Relaxed structures from a DFT study of interstitial F at the In core of the 90° Shockley partial in InP (F-43m)

They can include metastable forms and reference structures, such as a clean host or a free molecule. Learned potentials proposed many of the starting structures, and made any amorphous part.

The defect in the dipole's cell (FIn288P288, charge -1), relaxed in r2SCAN:
577
Lattice="20.4103 -20.5032 0.021 22.9027 20.5032 -0.0398 0 0 16.707" pbc="T T T"
P 11.415 -10.675 0.024
P 21.131 -7.259 0.002
P 28.298 -7.264 0
In 23.538 -6.396 -0.001
In 30.697 -6.432 0.021
In 8.957 -6.325 0.02
P 30.778 -3.864 0.008
P 37.691 -3.929 -0.001
P 8.938 -3.774 0.019
P 23.688 -3.834 -0.006
In 3.973 -2.979 0.007
In 18.929 -2.985 -0.004
F 13.892 -1.903 0
In 1.115 0.427 0.004
In 8.211 0.393 0.039
P 36.878 2.934 -0.006
P 22.075 2.992 -0.014
In 17.367 3.915 -0.014
In 24.487 3.867 -0.015
P 24.601 6.423 -0.007
P 31.882 6.357 0.04
P 17.448 6.46 0.001
In 19.837 7.29 -0.007
In 27.02 7.27 0
In 34.307 7.25 -0.006
P 12.646 9.792 -0.016
P 19.844 9.841 0.002
P 27.055 9.831 -0.005
In 15.039 10.626 0.03
In 22.239 10.699 -0.01
In 29.475 10.694 0.009
P 22.185 13.256 -0.015
P 29.449 13.256 -0.013
In 17.389 14.025 -0.004
In 24.59 14.109 -0.021
In 19.638 17.493 -0.031
P 3.537 -0.441 0.067
In 31.866 3.78 0.114
P 15.003 13.176 0.087
In 14.537 0.515 0.191
In 33.18 -3.088 0.288
P 33.931 -0.617 0.901
In 12.074 0.648 1.461
P 36.004 -0.629 1.743
In 15.144 -2.874 1.906
P 12.7 -3.821 2.009
P 30.051 -0.498 2.006
In 25.384 0.445 1.99
In 40.85 0.448 2.04
P 11.417 3.075 2.023
In 6.761 3.891 2.03
In 13.797 3.936 2.025
In 9.065 7.28 2.028
In 23.228 17.512 2.049
P 22.842 20.058 2.047
P 17.625 -17.508 2.09
In 20.038 -16.647 2.095
P 19.912 -14.094 2.093
P 27.082 -14.062 2.066
In 15.032 -13.267 2.099
In 22.319 -13.24 2.091
P 15.036 -10.693 2.096
P 22.282 -10.683 2.088
P 29.445 -10.678 2.076
In 31.855 -9.901 2.086
In 10.204 -9.778 2.117
In 17.461 -9.819 2.099
In 24.681 -9.821 2.088
P 31.84 -7.36 2.091
P 17.51 -7.258 2.105
P 24.715 -7.265 2.085
P 10.206 -7.204 2.105
In 12.652 -6.364 2.059
In 19.932 -6.398 2.09
In 27.114 -6.421 2.084
P 27.222 -3.862 2.074
P 5.233 -3.812 2.106
P 20.094 -3.838 2.101
In 36.512 -3.142 2.102
In 22.514 -2.967 2.081
In 29.618 -3.039 2.093
In 7.672 -2.924 2.116
P 15.921 -0.433 2.132
P 22.948 -0.427 2.056
In 4.795 0.427 2.13
In 18.278 0.436 2.1
P 4.394 2.975 2.071
P 18.508 2.994 2.073
P 25.708 2.992 2.061
In 35.545 3.721 2.081
In 28.16 3.823 2.072
In 20.897 3.857 2.079
P 35.508 6.315 2.07
P 21.007 6.415 2.083
P 28.24 6.389 2.082
P 13.842 6.477 2.078
In 30.672 7.234 2.133
In 16.244 7.266 2.089
In 23.405 7.283 2.083
P 16.244 9.813 2.114
P 23.438 9.843 2.082
P 30.696 9.811 2.098
In 18.635 10.664 2.092
In 25.848 10.702 2.082
P 18.584 13.217 2.094
P 25.813 13.262 2.072
In 20.971 14.087 2.076
In 28.231 14.132 2.075
P 20.838 16.643 2.058
In 34.221 -6.541 2.221
P 7.245 -0.383 2.253
P 33.034 2.883 2.252
P 34.163 -4.002 2.409
In 32.352 0.416 2.651
P 12.315 -0.429 3.844
In 28.829 0.428 4.038
In 37.086 0.426 3.993
P 16.376 -3.763 4.117
In 11.624 -2.894 4.12
P 26.446 -0.439 4.128
P 39.564 -0.438 4.057
P 14.916 2.974 4.113
P 7.874 3.102 4.145
In 39.291 3.838 4.131
In 10.26 3.951 4.118
P 10.251 6.493 4.124
P 24.44 16.65 4.142
In 19.638 17.526 4.133
P 21.229 -17.519 4.182
In 23.632 -16.661 4.183
P 16.277 -14.108 4.181
P 23.506 -14.107 4.18
In 25.902 -13.253 4.172
In 18.698 -13.246 4.181
P 11.42 -10.686 4.197
P 18.675 -10.688 4.18
P 25.85 -10.699 4.174
In 28.246 -9.872 4.168
In 13.84 -9.78 4.182
In 21.087 -9.827 4.177
P 21.133 -7.269 4.174
P 28.244 -7.329 4.173
P 13.869 -7.208 4.17
In 30.655 -6.593 4.186
In 23.537 -6.402 4.171
In 16.304 -6.32 4.178
In 9.029 -6.24 4.197
P 30.638 -4.068 4.166
P 37.702 -3.903 4.204
P 23.683 -3.845 4.167
P 9.048 -3.637 4.208
In 3.946 -2.989 4.181
In 18.845 -2.966 4.165
In 26.085 -2.986 4.161
P 3.542 -0.446 4.174
P 19.361 -0.436 4.226
In 1.139 0.434 4.152
In 14.712 0.394 4.189
In 21.785 0.434 4.174
P 29.357 2.947 4.183
P 22.086 2.987 4.161
P 36.85 2.968 4.15
In 17.305 3.826 4.154
In 24.5 3.856 4.153
P 31.879 6.349 4.245
P 17.406 6.389 4.176
P 24.615 6.419 4.164
In 19.799 7.248 4.17
In 34.31 7.235 4.166
In 12.653 7.287 4.163
In 27.033 7.281 4.167
P 12.638 9.83 4.173
P 19.827 9.806 4.176
P 27.078 9.849 4.166
In 15.047 10.614 4.21
In 22.221 10.677 4.17
In 29.5 10.734 4.177
P 22.174 13.236 4.163
P 29.504 13.313 4.161
In 17.391 14.043 4.188
In 24.577 14.095 4.157
In 31.849 3.772 4.334
P 15.023 13.155 4.264
In 8.369 0.581 4.382
In 32.924 -3.126 4.488
P 32.254 -0.636 5.127
In 10.858 0.58 5.651
P 30.175 -0.631 5.949
P 36.122 -0.503 6.138
In 40.822 0.432 6.148
P 17.521 -7.245 6.248
P 20.087 -3.84 6.24
In 29.579 -3.125 6.239
In 25.357 0.46 6.244
P 11.429 3.037 6.175
P 18.481 2.977 6.249
In 20.885 3.838 6.245
In 13.819 3.857 6.215
In 28.128 3.856 6.244
P 13.831 6.417 6.236
In 9.062 7.28 6.225
P 25.8 13.242 6.245
In 20.97 14.093 6.248
In 28.215 14.105 6.242
P 20.833 16.653 6.225
In 23.223 17.523 6.226
P 22.851 20.073 6.194
P 17.602 -17.52 6.262
In 20.021 -16.66 6.269
P 19.902 -14.103 6.273
P 27.079 -14.067 6.276
In 15.076 -13.227 6.273
In 22.311 -13.249 6.269
P 15.057 -10.666 6.265
P 22.274 -10.691 6.268
P 29.444 -10.675 6.262
In 31.849 -9.877 6.286
In 10.219 -9.766 6.283
In 17.478 -9.802 6.263
In 24.672 -9.829 6.26
P 24.701 -7.275 6.263
P 31.84 -7.335 6.298
P 10.231 -7.182 6.283
In 19.943 -6.395 6.259
In 27.102 -6.45 6.264
In 12.673 -6.3 6.267
P 27.186 -3.895 6.262
P 5.194 -3.846 6.267
P 12.745 -3.718 6.285
In 36.505 -3.05 6.276
In 22.51 -2.976 6.252
In 7.607 -2.925 6.267
In 15.262 -2.921 6.275
P 6.994 -0.434 6.317
P 22.954 -0.438 6.258
In 4.628 0.423 6.299
In 18.116 0.428 6.298
P 4.38 2.981 6.26
P 25.69 3.004 6.252
In 35.639 3.843 6.28
In 6.757 3.884 6.26
P 20.998 6.4 6.256
P 28.233 6.415 6.263
P 35.558 6.401 6.256
In 16.227 7.243 6.266
In 23.4 7.266 6.25
In 30.664 7.268 6.308
P 16.239 9.795 6.295
P 23.432 9.827 6.255
P 30.701 9.84 6.272
In 18.631 10.646 6.264
In 25.843 10.683 6.253
P 18.591 13.199 6.265
In 34.232 -6.53 6.367
P 15.658 -0.377 6.413
P 33.219 2.939 6.433
P 34.188 -3.986 6.485
In 33.843 0.463 6.823
P 10.579 -0.436 8.034
In 29.127 0.436 8.191
In 37.361 0.403 8.171
In 25.893 -13.203 8.348
In 28.272 -9.818 8.347
P 13.896 -7.231 8.332
P 16.478 -3.836 8.345
P 23.682 -3.834 8.346
In 18.922 -2.988 8.348
In 26.089 -2.96 8.341
In 11.274 -2.907 8.265
P 19.364 -0.451 8.337
P 39.746 -0.455 8.281
P 26.644 -0.433 8.257
In 21.764 0.439 8.325
P 36.879 2.934 8.348
P 7.932 2.979 8.325
P 22.072 2.99 8.339
P 29.392 2.977 8.31
P 14.997 3.109 8.329
In 39.296 3.85 8.326
In 10.294 3.887 8.277
In 17.373 3.897 8.343
In 24.486 3.865 8.338
P 10.252 6.439 8.302
P 24.599 6.421 8.346
In 12.652 7.25 8.322
In 19.829 7.28 8.347
In 34.309 7.254 8.348
P 12.643 9.794 8.337
P 27.053 9.828 8.348
In 22.234 10.693 8.344
P 29.439 13.248 8.341
P 22.181 13.251 8.338
In 17.389 14.024 8.349
In 24.586 14.105 8.333
P 24.45 16.661 8.316
In 19.639 17.493 8.323
P 21.218 -17.522 8.359
In 23.617 -16.659 8.364
P 16.284 -14.097 8.364
P 23.509 -14.099 8.358
In 18.701 -13.23 8.362
P 11.418 -10.669 8.378
P 18.671 -10.669 8.359
P 25.869 -10.652 8.35
In 13.845 -9.797 8.355
In 21.086 -9.817 8.356
P 21.129 -7.256 8.355
P 28.298 -7.263 8.354
In 8.953 -6.363 8.372
In 16.337 -6.388 8.35
In 23.537 -6.396 8.352
In 30.697 -6.432 8.375
P 30.779 -3.864 8.362
P 37.692 -3.93 8.353
P 8.849 -3.809 8.371
In 3.96 -2.978 8.362
P 3.533 -0.44 8.422
In 1.111 0.427 8.358
In 8.189 0.401 8.391
P 17.439 6.444 8.355
P 31.885 6.361 8.393
In 27.019 7.267 8.353
P 19.839 9.833 8.356
In 15.038 10.625 8.383
In 29.473 10.687 8.362
P 15.003 13.175 8.44
In 14.546 0.591 8.541
In 31.867 3.783 8.467
In 33.181 -3.087 8.641
P 33.931 -0.617 9.255
In 12.062 0.59 9.827
P 36.004 -0.63 10.096
P 12.76 -3.72 10.274
In 25.388 0.446 10.341
P 17.626 -17.509 10.445
In 20.037 -16.647 10.449
P 19.912 -14.094 10.446
P 27.081 -14.062 10.421
In 22.319 -13.239 10.446
P 15.04 -10.694 10.445
P 22.282 -10.682 10.441
P 29.444 -10.68 10.43
In 31.854 -9.901 10.44
In 24.681 -9.82 10.442
P 31.84 -7.36 10.445
P 24.715 -7.264 10.438
In 19.934 -6.395 10.446
In 27.113 -6.42 10.438
In 12.676 -6.295 10.388
P 27.222 -3.861 10.426
In 22.507 -2.967 10.434
In 29.617 -3.039 10.445
In 15.299 -2.938 10.441
P 30.051 -0.498 10.359
P 22.952 -0.427 10.405
In 40.85 0.447 10.395
P 4.393 2.976 10.426
P 11.427 3.038 10.367
P 18.508 2.985 10.431
P 25.711 2.994 10.413
In 35.546 3.722 10.434
In 28.163 3.826 10.425
In 6.76 3.892 10.389
In 13.787 3.948 10.395
In 20.898 3.853 10.433
P 35.509 6.317 10.423
P 21.005 6.412 10.437
P 28.244 6.393 10.434
P 13.837 6.483 10.43
In 9.064 7.278 10.383
In 16.243 7.263 10.444
In 23.403 7.281 10.437
P 23.436 9.841 10.435
In 18.633 10.662 10.446
In 25.846 10.7 10.435
P 18.583 13.216 10.447
P 25.81 13.26 10.426
In 20.97 14.086 10.43
In 28.228 14.128 10.433
P 20.837 16.643 10.413
In 23.227 17.511 10.407
P 22.842 20.057 10.403
In 15.034 -13.268 10.451
In 10.218 -9.76 10.472
In 17.462 -9.81 10.452
P 10.232 -7.177 10.457
P 17.508 -7.245 10.463
P 5.216 -3.816 10.46
P 20.083 -3.835 10.458
In 36.512 -3.143 10.455
In 7.641 -2.916 10.497
P 15.913 -0.441 10.451
In 4.789 0.429 10.488
In 18.282 0.425 10.457
In 30.678 7.243 10.486
P 16.243 9.811 10.467
P 30.707 9.822 10.451
In 34.221 -6.541 10.574
P 7.241 -0.375 10.612
P 33.034 2.884 10.604
P 34.164 -4.002 10.762
In 32.352 0.417 11.005
P 12.333 -0.427 12.215
In 37.086 0.426 12.346
In 11.632 -2.895 12.421
P 39.564 -0.438 12.411
In 28.829 0.429 12.391
P 21.229 -17.519 12.536
In 23.632 -16.661 12.539
P 16.277 -14.108 12.535
P 23.505 -14.106 12.534
In 25.902 -13.253 12.527
In 18.698 -13.245 12.533
P 18.676 -10.688 12.53
P 25.85 -10.699 12.528
In 28.246 -9.872 12.521
In 13.84 -9.772 12.522
In 21.087 -9.826 12.53
P 21.133 -7.268 12.528
P 28.243 -7.328 12.526
P 13.87 -7.199 12.498
In 30.655 -6.593 12.539
In 23.536 -6.401 12.525
In 16.305 -6.312 12.544
P 30.638 -4.068 12.518
P 23.683 -3.844 12.517
P 9.055 -3.633 12.549
In 3.948 -2.989 12.546
In 18.848 -2.968 12.538
In 26.085 -2.984 12.513
P 3.542 -0.446 12.533
P 26.446 -0.437 12.481
In 1.14 0.433 12.507
In 14.736 0.409 12.527
In 21.796 0.435 12.523
P 29.358 2.948 12.536
P 14.922 2.987 12.464
P 22.091 2.989 12.515
P 36.85 2.969 12.503
P 7.88 3.099 12.498
In 17.311 3.833 12.512
In 39.291 3.838 12.485
In 10.272 3.935 12.468
In 24.505 3.858 12.505
P 17.408 6.395 12.531
P 24.618 6.421 12.516
P 10.255 6.481 12.473
In 34.311 7.239 12.518
In 12.652 7.288 12.522
In 19.802 7.251 12.524
In 27.035 7.283 12.519
P 12.638 9.83 12.526
P 19.828 9.809 12.529
P 27.08 9.851 12.518
In 22.223 10.679 12.524
In 29.502 10.736 12.529
P 22.175 13.237 12.517
P 29.507 13.315 12.514
In 17.391 14.043 12.541
In 24.578 14.096 12.513
P 24.442 16.651 12.499
In 19.637 17.526 12.488
P 11.422 -10.681 12.551
In 9.033 -6.236 12.55
P 37.702 -3.903 12.558
P 16.378 -3.756 12.621
P 19.377 -0.438 12.576
P 31.88 6.351 12.598
In 15.047 10.614 12.563
P 15.023 13.155 12.617
In 8.381 0.579 12.742
In 31.85 3.774 12.686
In 32.924 -3.126 12.841
P 32.253 -0.636 13.481
In 10.868 0.581 14.024
P 30.174 -0.631 14.302
P 36.122 -0.502 14.491
In 40.821 0.432 14.502
P 11.44 3.042 14.53
P 22.851 20.073 14.549
P 17.602 -17.519 14.617
In 20.021 -16.66 14.622
P 19.901 -14.103 14.625
P 27.082 -14.068 14.628
In 15.073 -13.223 14.623
In 22.311 -13.25 14.623
P 15.053 -10.662 14.611
P 22.273 -10.691 14.622
P 29.446 -10.677 14.612
In 31.85 -9.878 14.641
In 10.211 -9.773 14.638
In 17.478 -9.81 14.614
In 24.672 -9.829 14.613
P 17.523 -7.256 14.603
P 24.701 -7.274 14.616
P 10.215 -7.195 14.637
In 19.942 -6.396 14.616
In 27.102 -6.449 14.617
In 12.659 -6.342 14.603
P 27.186 -3.895 14.613
P 5.217 -3.839 14.622
P 12.709 -3.787 14.562
P 20.1 -3.842 14.601
In 29.579 -3.125 14.591
In 36.504 -3.05 14.63
In 22.518 -2.975 14.606
P 22.956 -0.437 14.613
In 18.147 0.455 14.641
In 25.357 0.461 14.599
P 4.385 2.981 14.613
P 18.497 3 14.605
P 25.69 3.005 14.606
In 20.897 3.85 14.599
In 35.638 3.843 14.633
In 6.763 3.882 14.613
In 13.837 3.852 14.587
In 28.127 3.855 14.598
P 13.835 6.416 14.589
P 21.006 6.411 14.609
P 28.231 6.414 14.616
P 35.557 6.401 14.608
In 16.227 7.247 14.622
In 9.065 7.277 14.573
In 23.407 7.273 14.603
P 16.24 9.799 14.648
P 23.436 9.833 14.608
P 30.695 9.834 14.625
In 18.633 10.649 14.618
In 25.847 10.688 14.606
P 18.592 13.202 14.619
P 25.805 13.247 14.598
In 20.972 14.095 14.602
In 28.222 14.112 14.599
P 20.834 16.655 14.58
In 23.225 17.523 14.583
P 31.84 -7.336 14.652
In 34.232 -6.531 14.72
In 7.645 -2.927 14.651
P 7.004 -0.438 14.675
P 15.707 -0.313 14.736
In 4.639 0.422 14.655
In 30.661 7.265 14.662
P 34.187 -3.986 14.838
In 15.123 -2.815 14.818
P 33.218 2.939 14.786
In 33.843 0.463 15.176
P 10.601 -0.439 16.394
In 29.125 0.435 16.545
In 37.36 0.403 16.524
In 11.465 -2.864 16.628
P 39.746 -0.454 16.635
P 26.642 -0.432 16.613
In 10.294 3.896 16.626
P 21.22 -17.521 16.712
In 23.62 -16.66 16.716
P 16.281 -14.094 16.716
P 23.51 -14.099 16.711
In 18.701 -13.234 16.715
In 25.895 -13.203 16.7
P 18.67 -10.675 16.712
P 25.869 -10.653 16.703
In 13.843 -9.801 16.707
In 21.085 -9.819 16.71
In 28.273 -9.82 16.699
P 13.886 -7.239 16.686
In 16.332 -6.403 16.702
P 16.511 -3.866 16.696
In 26.093 -2.96 16.695
P 19.365 -0.446 16.691
In 21.763 0.441 16.681
P 7.937 2.974 16.677
P 29.391 2.975 16.664
P 15.015 3.088 16.683
In 39.294 3.852 16.679
P 10.253 6.447 16.652
In 12.658 7.247 16.677
P 24.459 16.664 16.669
